DFT results

formula; symmetry; method; ΔEf [eV/atom]
As3 Bi2 Ni4 P1 Sb2; P1, no. 1; r2SCAN meta-GGA; -0.14